Al4 As1 P2 Sb1 in Amm2, V_Al (q = 0) (next to 2 P and 2 Sb), 32 atoms/cell by r2SCAN meta-GGA -> average nearest-neighbor outward relaxation at the defect site -0.217 angstrom, maximum host-atom displacement 0.499 angstrom
Al3 Mg2 Ni1 in P63/mmc, V_Ni (q = 0), 36 atoms/cell by r2SCAN meta-GGA -> average nearest-neighbor outward relaxation at the defect site 0.026 angstrom, maximum host-atom displacement 0.041 angstrom
Al2 Mn1 O8 W1 in Cmmm, Al_W (q = 0), 48 atoms/cell by r2SCAN meta-GGA -> average nearest-neighbor outward relaxation at the defect site -0.006 angstrom, maximum host-atom displacement 0.066 angstrom
HgTeSe2 in C2/m, neutral Te-on-Hg antisite, 36-atom cell by r²SCAN+D3(BJ) -> average nearest-neighbor outward relaxation at the defect site 0.244 angstrom, maximum host-atom displacement 0.510 angstrom
Co7 Ti1 in Fm-3m, V_Co (q = 0) (next to 12 Co), 32 atoms/cell by r2SCAN meta-GGA (remark: doubtful) -> average nearest-neighbor outward relaxation at the defect site -0.021 angstrom, maximum host-atom displacement 0.021 angstrom
Cu5 Ge1 in C2/m, V_Cu (q = 0) (site 1 of 3), 36 atoms/cell by r2SCAN meta-GGA -> average nearest-neighbor outward relaxation at the defect site -0.030 angstrom, maximum host-atom displacement 0.079 angstrom
Al2 Ni1 Ti6 in P-62m, V_Ti (q = 0) (14-fold site), 27 atoms/cell by r2SCAN meta-GGA (remark: doubtful: the result may have an error that comes from the set-up or the analysis) -> average nearest-neighbor outward relaxation at the defect site -0.122 angstrom
Ag1 S2 in P2/c, V_Ag (q = 0) (site 1 of 2), 24 atoms/cell by r2SCAN meta-GGA -> average nearest-neighbor outward relaxation at the defect site -0.104 angstrom, maximum host-atom displacement 0.315 angstrom
Al2 Co2 Ir2 Mn1 Ti1 in P-4m2, Co_Ti (q = 0), 32 atoms/cell by r2SCAN meta-GGA -> average nearest-neighbor outward relaxation at the defect site -0.041 angstrom, maximum host-atom displacement 0.068 angstrom
ordered Ba0.75Ca0.25 in Fm-3m, V_Ca (q = 0), 32 atoms/cell by DFT (PBEsol) -> average nearest-neighbor outward relaxation at the defect site -0.119 angstrom, maximum host-atom displacement 0.233 angstrom
Mg3Zn8Al in Cm, neutral Al-on-Mg antisite (next to 1 Al, 3 Mg and 12 Zn), 36-atom cell by r2SCAN meta-GGA -> average nearest-neighbor outward relaxation at the defect site -0.014 angstrom, maximum host-atom displacement 0.063 angstrom
Ti5In in P-62m, neutral Ti vacancy (next to 2 In and 10 Ti), 36-atom cell by r2SCAN meta-GGA -> average nearest-neighbor outward relaxation at the defect site 0.018 angstrom, maximum host-atom displacement 0.166 angstrom